a single gold atom supported on bare α-Al2O3(0001) was studied in transition-state theory on HSE06//r²SCAN+rVV10 with r²SCAN+rVV10's prefactor (remark: the same calculation in r2SCAN+rVV10 missed its lab check on barriers), where its rate per path of hopping in the easiest direction (25 °C) equals 8.7e+07 s⁻¹, its rate per path of hopping in the easiest direction (100 °C) equals 6.2e+08 s⁻¹, its rate per path of hopping in the easiest direction (250 °C) equals 5.8e+09 s⁻¹ and its rate per path of hopping in the easiest direction (400 °C) equals 2e+10 s⁻¹.

Within r²SCAN, glide by [001] on the (110) slip plane of IrAl (Pm-3m) (3% compressive strain normal to the plane, including the work done against the constant normal stress) (remark: not checked against measurements) is found to have a unstable stacking fault energy (relaxed only along the normal) of 2533 mJ/m², a fraction of the slip at the energy's maximum (relaxed only along the normal) of 0.5 and a greatest restoring stress (relaxed only along the normal) of 26.23 GPa.

A Si–C defect pair (Si_Hf–C_O) in m-HfO2 (charge +3, at a 3-fold site of O, C1 symmetry, atom: the defect's Si, with 4 O and 1 C as neighbours) was studied in r²SCAN, where its single-atom (Einstein) wavenumber (stiffest axis, with all other atoms held) equals 630 cm-1, its single-atom (Einstein) wavenumber (middle axis, with all other atoms held) equals 535 cm-1 and its single-atom (Einstein) wavenumber (softest axis, with all other atoms held) equals 450 cm-1.

SiH2Cl2 adsorbed on hydroxylated hexagonal La2O3(0001), with 10.0 OH per nm² (coverage 0.83 per nm², intact) was studied in r²SCAN+rVV10 (remark: partly dissociated, with a bond stretched by over 18%; one of several forms of this termination; the surface is metastable, as it has a lower form; at best metastable, as a reacted form is lower in r2SCAN+rVV10; a bond of the surface opens), where its deformation energy of the surface equals 1.89 eV, its deformation energy of the adsorbate equals 3.25 eV, its interaction energy of the deformed adsorbate and surface equals -7.19 eV, its nonlocal dispersion term of the adsorption energy equals -0.33 eV, its zero-point energy change on adsorption equals 0.04 eV and its highest harmonic wavenumber of the adsorbate equals 2292 cm-1.

A free-standing (100) slab, 0.66 nm thick, of CoSi (P213) (12-atomic-layer slab, Co/Si termination on both sides, each cleaved 1.32 Å above the next Co/Si layer, in-plane current along the more conductive <100> direction at 300 K) was studied in PBEsol on rescaled r²SCAN geometries (remark: not checked against measurements; functionals differ widely on its moments), where its ballistic conductance per width equals 4.02 G₀/nm, its ballistic conductance per cross-sectional area equals 0.474 ×10¹⁵ S/m², its ratio to the bulk's ballistic conductance per area equals 6.26, its ratio to the bulk's conductivity (at the same constant relaxation time) equals 5.59 and its share of the ballistic conductance in the majority spin channel equals 49 %.

Within RPBE, one W adatom on bare c-TaN(100) (distorted) (no chemical reaction with the support) (remark: the same calculation in r2SCAN+rVV10 missed its lab check; rests on an intact structure that is metastable against reacting with the surface; a soft, vacancy-free slab, unlike the real crystal) is found to have a binding energy against the free atom (positive if bound) of 3.73 eV.

An O atom (bonded to H, and to 2 Al and Ni of the surface) of intact adsorbed OH on bare NiAl(110) (coverage 1.08 per nm²) was studied in r²SCAN on r²SCAN+rVV10 geometries, where its Bader charge of O (ground state) equals -1.54 e, its Bader charge of O (with the core hole, counting its charge) equals -1.23 e and its adsorbate's gain of Bader electrons with the core hole (which overstates the charge transfer) equals 0.36.

Within optB88-vdW on rev-vdW-DF2 geometries, an ordered monolayer of the silanetriol C8H20O3Si (O-H* + R-Si(OH)3 → O-Si(OH)2R* + H2O, R = octyl) on 4H-SiC(0001), with one OH on each top Si atom (4.07 molecules per nm², 1 per cell) (remark: this kind of calculation missed its lab check; on the hexagonally stacked one of this polytype's two terraces; such changes were mostly too negative; the silanes aren't cross-linked) is found to have a change in work function on coating (the step in the vacuum level, with no band bending) of 0.40 eV.

the reaction CpH* → (Cp)* + H* on Si-terminated tetragonal MoSi2(112) was studied in r²SCAN+rVV10//rev-vdW-DF2 (remark: not checked against measurements; the surface itself rearranges), where its reaction energy (each species adsorbed separately) equals 0.23 eV.

Within transition-state theory on r²SCAN+rVV10, the reaction Si-H + HBr → Si-Br + H2 of one molecule with one Si-H bond in amorphous hydrogenated silicon nitride (SiN:H) with 20 atomic percent hydrogen (simulation cell Si44N62H26) (one bond (r = 1.48 Å) selected for low ETS, attacked Si with r(Si–H) = 1.48 Å and r(Si–N) = 1.74/1.75/1.78 Å, leaving H CN = 1 (Si)) (remark: not checked against measurements; the glass is a bond-switching model; no tunnelling or back reaction) is found to have a log10 of the prefactor in s⁻¹ (including the zero-point term, 900 °C) of 12.6.

the gas-phase reaction SnH3(OSiMe3) → SnH2 + SiMe3(OH) was studied in PBE0-D3(BJ) (remark: not checked against measurements), where its reaction enthalpy at 298 K equals 109.0 kJ/mol and its reaction entropy at 298 K and 1 bar equals 148 J/(mol K).

AlB2-type TaB2 was studied in r²SCAN (remark: not checked against measurements), where its product ρλ of resistivity and mean free path (constant mean free path, along a) equals 5.85 ×10⁻¹⁶ Ω m², its product ρλ of resistivity and mean free path (constant mean free path, along c) equals 5.57 ×10⁻¹⁶ Ω m² and its product ρλ of resistivity and mean free path (constant mean free path, averaged over directions) equals 5.75 ×10⁻¹⁶ Ω m².

BH3* → BH2* + H* on Mo(110) precovered with 6.2 Br/nm² (simulation cell of 1.12 nm² in the surface plane) was studied in rev-vdW-DF2 (remark: this method missed its lab check on clean surfaces' barriers), where its activation barrier from the adsorbed reactant equals 0.15 eV, its reverse activation barrier from the separately adsorbed products equals 0.43 eV and its energy of the transition state less that on the clean surface, both relative to the gas equals 0.41 eV.

Within transition-state theory on rev-vdW-DF2 on r²SCAN+rVV10 geometries, one HCl molecule in phosphorus-doped oxide (PSG) with 1 P per 8 Si (Si32P4O74 cell) (remark: not checked against measurements; the glass is a bond-switching model; for the intact gas, which may also react with the glass; uncertain by an order of magnitude or more; a real film may be far more permeable; in some cells a lower path may be missing) is found to have a log10 of the permeability in mol/(m s Pa) (dilute gas, 200 °C, median over 5 cells) of -28.5, a log10 of the permeability in mol/(m s Pa) (dilute gas, 400 °C, median over 5 cells) of -24.4 and a log10 of the permeability in mol/(m s Pa) (dilute gas, 900 °C, median over 5 cells) of -20.3.

Within binary-encounter-Bethe (BEB) theory on Hartree-Fock orbitals with an ωB97M-V threshold, gaseous Co(SiCl3)(CO)4 (name: tetracarbonyl(trichlorosilyl)cobalt) (remark: not checked against measurements; its ionization threshold is unsure; Hartree-Fock's electronic state may differ from DFT's) is found to have an electron-impact ionization rate coefficient (Maxwellian electrons, kT = 2 eV) of 3.7e-16 m³/s, an electron-impact ionization rate coefficient (Maxwellian electrons, kT = 3 eV) of 3.1e-15 m³/s, an electron-impact ionization rate coefficient (Maxwellian electrons, kT = 5 eV) of 2.2e-14 m³/s and an electron-impact ionization rate coefficient (Maxwellian electrons, kT = 10 eV) of 1.3e-13 m³/s.

Within r²SCAN-D4/SMD//B3LYP-D4, the hydrolysis of the Ge–F bond of Ge(OH)3-F in water (+3 explicit H2O, pure H2O, associative) (remark: this method missed its lab check) is found to have a Gibbs energy of the reactant complex relative to the separated reactants (25 °C) of 4.9 kJ/mol, a Gibbs energy of the first transition state relative to the separated reactants (Ge-O forms, 25 °C) of 15.1 kJ/mol, a Gibbs energy of the first intermediate relative to the separated reactants (adduct, 25 °C) of -6.5 kJ/mol, a Gibbs energy of the second intermediate relative to the separated reactants (adduct, 25 °C) of 2.3 kJ/mol, a Gibbs energy of the third transition state relative to the separated reactants (Ge-F breaks, 25 °C) of 28.6 kJ/mol and a Gibbs energy of the product complex relative to the separated reactants (25 °C) of 11.8 kJ/mol.

Within r²SCAN+rVV10, Sr-Ti co-doped wurtzite GaN with 4.17% Sr and 4.17% Ti on the cation sites (fully relaxed Ga44Sr2Ti2N48 supercell, one special quasi-random structure) is found to have an effective coordination number of N of 3.9 and a mean bond length of N of 1.950 Å.

Within rev-vdW-DF2//r²SCAN+rVV10, the etch step (*Si)SiHF2 + HF(g) + H2O(g) → *SiH + H2O(g) + SiHF3(g) (HF breaking the last Si-Si back bond, with H2O as the proton's relay) on Si(111), with one H on each top Si atom (1.15 nm² cell) (remark: not checked against measurements) is found to have a co-adsorption energy of both molecules before reaction (negative if bound) of -0.76 eV, a reaction energy (from the separated reactants to the separated products) of -1.30 eV, a reaction energy (from the separated reactants to the adsorbed products, before desorption) of -1.61 eV and a desorption energy of both gaseous products of 0.31 eV.

gaseous Ti(NEt2)⁻ (triplet, anion of: (diethylamido)titanium) was studied in ωB97X-D3(BJ), where its Hirshfeld charge on the Ti atom equals -0.54 e, its Hirshfeld charge on the diethylamido ligand equals -0.45 e, its Hirshfeld spin population on the Ti atom equals 1.96 and its Hirshfeld spin population on the diethylamido ligand equals 0.04.

RuCpEt(CO)2 adsorbed on bare monoclinic WO3(001) (coverage 0.92 × 10¹⁴ cm⁻², molecular state) was studied in rev-vdW-DF2//r²SCAN+rVV10 (remark: not checked against measurements), where its adsorption energy (negative if bound) equals -0.82 eV.

SiH3N(CH3)2 adsorbed on Si-terminated PtSi(011) (axes b < a < c) was studied in rev-vdW-DF2, where its zero-point energy change on adsorption equals 0.07 eV, its net Bader charge on the adsorbate equals -0.01 e, its work function change on adsorption (one adsorbate per 1.58 nm²) equals -0.96 eV and its highest harmonic wavenumber of the adsorbate equals 3028 cm-1.

Within r²SCAN, an interstitial Ta atom in HfZrO4 (Cmmm) is found to have a distance from the Ta atom to its nearest neighbour, O (charge +5) of 1.93 Å, a distance from the Ta atom to its nearest neighbour, O (charge +3) of 2.02 Å, a distance from the Ta atom to its nearest neighbour, O (charge +2) of 2.11 Å, a distance from the Ta atom to its nearest neighbour, O (charge +1) of 2.16 Å, a distance from the Ta atom to its nearest neighbour, O (charge 0) of 2.18 Å and a distance from the Ta atom to its nearest neighbour, O (charge -1) of 2.18 Å.

An O atom (bonded to 3 In; 3.52 Å from the defect) at interstitial H (charge -1; as H on metal; nearest metals In at 1.9 Å, In at 2.1 Å, Ga at 3.1 Å, Zn at 3.3 Å and Zn at 3.5 Å) in reduced-density amorphous InGaZnO4 (ρ = 5.24 g cm⁻³) was studied in HSE06 on r²SCAN geometries (remark: such values missed their lab check; a learned potential made the glass; usually not the lowest form at this charge), where its quadrupole coupling C_Q of ¹⁷O equals 5.12 MHz.

A vacancy–As defect pair (V_O–As_Si) in alpha-quartz SiO2 (P3221) (charge 0, spin 1/2, about C1 symmetry, nucleus: Si with 3 O at 1.62 to 1.63 Å, with the most spin) was studied in PBEsol on HSE06 geometries (remark: the isotropic part lacks core polarization), where its isotropic ²⁹Si hyperfine coupling a equals -955 MHz and its axial ²⁹Si hyperfine coupling b (A∥ = a + 2b) equals -43.6 MHz.

the reaction Me-amd* → CH3NC(CH3)NCH2* + H* on Ni/Si-terminated NiSi(111) (Me-amd: N,N'-dimethylacetamidinate) was studied in rev-vdW-DF2, where its C-H distance in the transition state (breaking bond) equals 2.92 Å, its magnitude of the transition state's imaginary frequency (rigid slab) equals 496 cm-1, its net Bader charge on the adsorbate in the transition state equals -2.08 e and its zero-point correction to the forward barrier equals -0.22 eV.

Within transition-state theory on HSE06-D3(BJ)//r²SCAN+rVV10, the reaction H* + H* → H2(g) (recombinative desorption) at two top atoms that surface each other across a trough (Si-H and Ge-H) on H-passivated Si(110) (1.25 nm² slab cell) (remark: r2SCAN+rVV10 missed its lab check on barriers) is found to have a log10 of the rate constant of crossing the barrier in s⁻¹ (400 °C) of -1.1, a log10 of the rate constant of crossing the barrier in s⁻¹ (600 °C) of 2.6, a log10 of the rate constant of crossing the barrier in s⁻¹ (800 °C) of 4.9 and a log10 of the rate constant of crossing the barrier in s⁻¹ (1000 °C) of 6.4.

A Zn atom (bonded to 4 O; to 5 O without the defect; 2.37 Å from the defect) at an O vacancy (charge 0; the missing O was bonded to 1 In, 1 Ga and 1 Zn; nearest metals Ga at 1.4 Å, In at 1.8 Å, Zn at 2.4 Å, Zn at 3.2 Å and Zn at 3.3 Å) in amorphous In-Ga-Zn oxide (In:Ga:Zn = 1:1:2) was studied in HSE06 on r²SCAN geometries (remark: such values missed their lab check; a learned potential made the glass), where its quadrupole coupling C_Q of ⁶⁷Zn equals 31.0 MHz.

Interstitial H at the threading mixed (a+c) dislocation in GaN (P63mc) (1/3⟨11-23⟩(1-100) slip system, dislocation line along [0001], lowest-energy core configuration found, 1 defect per 10.4 Å of dislocation length) was studied in r²SCAN, where its distance from H to its nearest atom (in the bulk, charge +1) equals 1.01 Å and its Löwdin charge of H (in the bulk, charge +1) equals 0.24 e.

LuPd3 (Pm-3m) (r2SCAN structure) was studied in r²SCAN + Boltzmann transport with a constant mean free path (remark: this method missed its lab check), where its apparent carrier density from the size of the mean Hall coefficient at 295 K equals 2.00 ×10²² cm⁻³ and its Hall mobility at 295 K per nm of mean free path equals 2.32 cm²/(V s).

Within PBEsol on HSE06 geometries, a Si dangling bond (backed by two C and one N) (charge +1; 0.9 Å into the 4H-SiC from the interface; nearest its centre are Si at 0.0 Å, N at 1.7 Å and C at 1.8 Å) in a stack of nitrided SiO2 on 4H-SiC(11-20) (remark: atoms' shifts narrowly missed their lab check; one small model of the interface) is found to have an initial-state Si 2p binding-energy shift caused by the defect (one atom 0.0 Å from the defect's centre) of 1.78 eV, an initial-state N 1s binding-energy shift caused by the defect (one atom 1.7 Å from the defect's centre) of 1.13 eV, an initial-state C 1s binding-energy shift caused by the defect (mean over 2 atoms 1.8 Å from the defect's centre) of 1.11 eV, an initial-state Si 2p binding-energy shift caused by the defect (mean over 2 atoms 2.8 Å from the defect's centre) of 0.73 eV, an initial-state Si 2p binding-energy shift caused by the defect (one atom 2.9 Å from the defect's centre) of 0.76 eV and an initial-state Si 2p binding-energy shift caused by the defect (one atom 3.1 Å from the defect's centre) of 0.61 eV.

wurtzite GaN with In on 8.33% of the cation sites ((0001) film at +2% biaxial strain, one quasi-random Ga44In4N48 cell) was studied in r²SCAN (remark: not checked against measurements), where its static permittivity perpendicular to c (at fixed strain) equals 10.59 and its static permittivity along c (at fixed strain) equals 11.23.

Au self-diffusion along the Σ7 (321)[-111] symmetric tilt grain boundary in fcc Au was studied in RPBE (remark: the same calculation in r2SCAN missed its lab check), where its migration barrier of the Au vacancy (along [-111]) equals 0.16 eV, its migration barrier of the Au vacancy (along [1-45]) equals 0.35 eV and its migration barrier of the Au self-interstitial (along [-111]) equals 0.29 eV.